Computed values

LDA on r²SCAN+rVV10 geometries gives a free-standing (001) slab of polar orthorhombic (Pca21) ZrO2 with 6 cation layers (polar axis c, 1×2 cell, with 2 × (OH⁻ added on the positive face and H⁺ added on the negative face), doped with 1 Nb for Zr and 1 N for O per 53 Å² cell, dopants in the outermost cation layer at the polarization's negative face) (remark: not checked against measurements) a solution energy (taking up monoclinic NbON and giving off monoclinic ZrO2) of -0.494 eV per Nb.